Task: estimate the r²SCAN + T-matrix and Boltzmann transport result for Ti on Si's site in β-Si3N4 (space group P63/m) (neutral, 1e20 defects/cm³) (remark: this method missed its lab check; this method makes the pure crystal's conductivity far too high).
Answer: average inverse phonon lifetime due to defects at 2 THz 0.64 ns⁻¹, average inverse phonon lifetime due to defects at 3 THz 8.4 ns⁻¹, average inverse phonon lifetime due to defects at 4 THz 19 ns⁻¹, average inverse phonon lifetime due to defects at 6 THz 150 ns⁻¹, average inverse phonon lifetime due to defects at 8 THz 120 ns⁻¹ and average inverse phonon lifetime due to defects at 12 THz 94 ns⁻¹

Q: What does ωB97M-V//r²SCAN+rVV10 give for the reaction NH3(g) + H* → NH2* + H2(g) (exchange with a surface group; the two bonds swap partners) at a surface Si atom at a step's edge on H-covered 4H-SiC(000-1) with bilayer steps (2.62 nm² cell) (remark: not checked against measurements)?
A: The barrier height referenced to the adsorbed state is 2.77 eV, the energy of the transition state above the separated reactants is 2.53 eV, the reverse barrier from the adsorbed products is 2.97 eV and the maximum uphill energy along the full pathway through desorption, from any state to any later one is 2.77 eV.

Task: estimate the DFT (r2SCAN) result for F on O's site next to interstitial H in Si2N2O (space group Cmc21) (charge -2, C1 symmetry, atom: the defect's F, with 1 Si as neighbours) (remark: the structure may be metastable in r2SCAN).
Answer: highest local vibrational mode (LVM) frequency with only this atom allowed to move 476 cm^-1, Einstein wavenumber along the intermediate principal axis (all other atoms fixed) 297 cm^-1 and single-atom vibrational frequency in the softest direction with all other atoms frozen 231 cm^-1

Q: What does HSE06 ΔSCF on r²SCAN geometries give for a Ga atom (neighbours O at 1.76, 1.88, 1.88 and 1.90 Å; nearest metal Ga at 2.97 Å) in underdense amorphous InGaZnO$_{4}$ of density 5.53 g/cm³ (sample 5, generated by quenching, no defect introduced) (remark: not checked against measurements; a learned potential made the glass)?
A: The Ga 2p chemical shift in binding energy, referenced to the average of all Ga sites in the defect-free film is -0.17 eV.

Q: What does r²SCAN-D4//ωB97X-D3(BJ) give for the gas-phase ion-pair formation e⁻ + Ti(iPr)(OMe)3 → Ti(iPr)(OMe)2⁺ (rearranged) + OCH3⁻ + e⁻ (remark: not checked against measurements)?
A: The 0 K thermochemical limit for the reaction is 8.89 eV.

Q: What does PBEsol on r²SCAN+rVV10 geometries give for Ba-substituted perovskite SrTiO$_{3}$ (3 Ba on Sr sites per 4 formula units) (lowest arrangement found, (001) film at +3% biaxial strain, space group Pmm2, pseudocubic axes a ≤ b) (remark: this method missed its lab check; for one orientation of the dopants)?
A: The clamped-ion permittivity ε$_{∞}$,a is 5.37, the high-frequency dielectric constant along b is 5.37 and the clamped-ion dielectric constant in the c direction is 5.99.

Q: What does DFT (r2SCAN) give for the Ti adatom on the Si/Ti-terminated C49-TiSi$_{2}$(001) surface (without surface reconstruction) (remark: this method missed its lab check on pure metals' adatoms; its lowest form is Ti on Si's site plus Si adatom; a lower path may exist; uses lower magnetic states in which it wasn't relaxed; this ideal face wouldn't be stable in equilibrium)?
A: The activation energy for migration across [100] is 2.85 eV, the sum of formation and migration energies for diffusion across [100], stoichiometric composition at 300 °C is 4.44 eV and the E‡ for migration at right angles to [100], relative to the unreconstructed defect configuration is 2.28 eV.

Q: What does HSE06+rVV10 on r²SCAN+rVV10 geometries give for one Ni atom on free-standing monolayer 1H-WSe2 with two neighbouring Se vacancies in the upper face (where it lands from above, in a periodic sheet of 79 atoms)?
A: The HOMO level, with the atom-side vacuum level as zero is -5.52 eV and the lowest unoccupied molecular orbital (LUMO) energy with respect to the vacuum on the atom's side of the sheet is -3.98 eV.

Task: estimate the DFT (r2SCAN) result for an O atom (bonded to 1 In and 2 Ga; 2.71 Å from the defect) at interstitial H (charge -1; as H on metal; nearest metals Zn at 1.8 Å, In at 1.8 Å, Ga at 2.5 Å, Ga at 3.1 Å and In at 3.2 Å) in amorphous In-Ga-Zn-O (In:Ga:Zn = 2:2:1) (remark: such values missed their lab check; a learned potential made the glass; usually not the lowest form at this charge).
Answer: NQCC C_Q for ¹⁷O 5.45 MHz and quadrupolar asymmetry parameter η$_{Q}$ 0.62

Task: estimate the PBE0-D3(BJ) result for gaseous TiF4(NH2Me).
Answer: electric dipole moment 5.41 D, orbital energy of the HOMO -9.35 eV, computed HOMO–LUMO gap 7.14 eV, ZPE correction to the electronic energy 203.1 kJ mol⁻¹, standard molar entropy at 298 K 401 J/(mol K) and wavenumber of the strongest IR-active mode in the harmonic approximation 759 cm^-1

Q: What does RPBE on rescaled PBEsol geometries give for atomic S_ads on the (111) face of Ag (space group Fm$\bar{3}$m) (vicinal (332) face without reconstruction, 13.2 Å terraces separated by close-packed B ledges (triangular microfacets), one S per 8.6 Å of ledge, occupying an hcp hollow at the centre of the terrace and bonding to 3 terrace Ag) (remark: not checked against measurements)?
A: The relative energy ΔE with respect to the most favorable terrace site is 0.05 eV.

Task: estimate the RPBE//rev-vdW-DF2 result for the reaction Co(CH2CHCH2)* + H* → Co* + CH3CHCH2* on Al/Co-terminated CoAl(110) (remark: this method puts whole depositions too far uphill; the program warned about an electronic state; may include the slab's own magnetism).
Answer: reaction energy with each species adsorbed separately 0.32 eV